Simulation summary

- Zr<sub>2</sub>SiGe (Pmn2<sub>1</sub>, orthorhombic): PBEsol a-axis length 3.823 Å, cell parameter along the b axis 6.995 Å, lattice constant c 5.323 Å, density 6.606 g/cm^3, mean nearest-neighbor separation 2.630 Å, shortest Zr–neighbor distance in the first coordination shell 2.717 Å
- ScCo<sub>4</sub>Al<sub>8</sub> (I4/mmm, tetragonal), (110) in-plane biaxial strain of +0.8%: PBEsol a-axis length 8.381 Å, lattice constant c 5.068 Å, density 4.633 g/cm^3, mean nearest-neighbor separation 2.509 Å, shortest Sc–neighbor distance in the first coordination shell 2.797 Å, maximum first-shell Sc–neighbour separation r<sub>max</sub> 3.240 Å
- Al<sub>2</sub>InGa<sub>3</sub>Sb<sub>6</sub> (P31m, trigonal), (0001) in-plane biaxial strain of -1.2%: PBEsol a-axis length 7.474 Å, lattice constant c 7.247 Å, density 5.250 g/cm^3, mean nearest-neighbor separation 2.649 Å, shortest Sb–neighbor distance in the first coordination shell 2.628 Å, maximum first-shell Sb–neighbour separation r<sub>max</sub> 2.810 Å
- Pb<sub>2</sub>SnSe<sub>3</sub> (I4/mmm, tetragonal), at p = 1 GPa: PBEsol a-axis length 4.248 Å, lattice constant c 18.03 Å, density 7.859 g/cm^3, mean nearest-neighbor separation 2.976 Å